1. tetragonal In₄Ni [I4/mmm]: r²SCAN volume 21.6 Å³/atom
2. orthorhombic ordered WS₁.₅Se₀.₅ [Pmm2], +2% uniaxial deformation along [001]: PET-OMAD-S+D3(BJ) (machine-learned potential) volume 17.3 Å³/atom